1. AmMgH₄ [Cmc2₁]: r2SCAN Am 6d partial density of states at the Fermi level per eV per Am atom 0.13, Am 5f partial density of states at the Fermi level per eV per Am atom 0.25, H 1s partial density of states at the Fermi level per eV per H atom 0.013
2. SrRh2SnSb [P4/nmm]: r2SCAN Sr 4d partial density of states at the Fermi level per eV per Sr atom 0.41, Rh 4d partial density of states at the Fermi level per eV per Rh atom 0.55, Sn 5s partial density of states at the Fermi level per eV per Sn atom 0.056, Sn 5p partial density of states at the Fermi level per eV per Sn atom 0.44, Sb 5s partial density of states at the Fermi level per eV per Sb atom 0.044, Sb 5p partial density of states at the Fermi level per eV per Sb atom 0.43
3. Pd2Pt4Au [C2/m]: r2SCAN Pd 4d partial density of states at the Fermi level per eV per Pd atom 1.41, Pt 5d partial density of states at the Fermi level per eV per Pt atom 1.74, Au 5d partial density of states at the Fermi level per eV per Au atom 0.46
4. Zr₇Co₃ [P6₃mc]: r2SCAN Zr 4d partial density of states at the Fermi level per eV per Zr atom 0.81, Co 3d partial density of states at the Fermi level per eV per Co atom 0.50
5. Ti₄TaPt₅ [P4/mmm]: r2SCAN Ti 3d partial density of states at the Fermi level per eV per Ti atom 0.79, Ta 5d partial density of states at the Fermi level per eV per Ta atom 0.73, Pt 5d partial density of states at the Fermi level per eV per Pt atom 0.23
6. Mg2AuSn [P4/mmm]: r2SCAN Au 5d partial density of states at the Fermi level per eV per Au atom 0.044, Sn 5s partial density of states at the Fermi level per eV per Sn atom 0.089, Sn 5p partial density of states at the Fermi level per eV per Sn atom 0.44
7. TaV₂Rh [P4₂/mmc]: r2SCAN Ta 5d partial density of states at the Fermi level per eV per Ta atom 0.38, V 3d partial density of states at the Fermi level per eV per V atom 0.70, Rh 4d partial density of states at the Fermi level per eV per Rh atom 0.28
8. AgBiSn₂Se₄ [P2/m]: r2SCAN+rVV10 Ag 4d partial density of states at the Fermi level per eV per Ag atom 0.037, Bi 6s partial density of states at the Fermi level per eV per Bi atom 0.002, Bi 6p partial density of states at the Fermi level per eV per Bi atom 0.10, Sn 5s partial density of states at the Fermi level per eV per Sn atom 0.051, Sn 5p partial density of states at the Fermi level per eV per Sn atom 0.046, Se 4p partial density of states at the Fermi level per eV per Se atom 0.072
9. Sr₂AgZn₄Sn₃ [P-4m2]: r2SCAN Sr 4d partial density of states at the Fermi level per eV per Sr atom 0.38, Ag 4d partial density of states at the Fermi level per eV per Ag atom 0.042, Zn 3d partial density of states at the Fermi level per eV per Zn atom 0.009, Sn 5s partial density of states at the Fermi level per eV per Sn atom 0.022, Sn 5p partial density of states at the Fermi level per eV per Sn atom 0.38
10. V3NiP2 [Pmc21]: r2SCAN V 3d partial density of states at the Fermi level per eV per V atom 1.01, Ni 3d partial density of states at the Fermi level per eV per Ni atom 0.33, P 3p partial density of states at the Fermi level per eV per P atom 0.074
11. Y8GaGe3Te4 [R-3m]: r2SCAN+rVV10 Y 4d partial density of states at the Fermi level per eV per Y atom 0.46, Ga 4s partial density of states at the Fermi level per eV per Ga atom 0.001, Ga 4p partial density of states at the Fermi level per eV per Ga atom 1.36, Ge 4s partial density of states at the Fermi level per eV per Ge atom 0.002, Ge 4p partial density of states at the Fermi level per eV per Ge atom 0.30, Te 5s partial density of states at the Fermi level per eV per Te atom 0.003
12. EuCuOSe [P4/nmm]: r2SCAN Eu 5d partial density of states at the Fermi level per eV per Eu atom 0.067, Eu 4f partial density of states at the Fermi level per eV per Eu atom 2.17, Cu 3d partial density of states at the Fermi level per eV per Cu atom 0.46, O 2p partial density of states at the Fermi level per eV per O atom 0.17, Se 4p partial density of states at the Fermi level per eV per Se atom 0.63